Calculated properties

Task: estimate the PET-MAD-S 1.6 (machine-learned potential) result for Ga6SbPSe4 (No. 12) (remark: without LO-TO splitting).
Answer: highest phonon wavenumber at q = 0 (without LO–TO splitting) 235 cm-1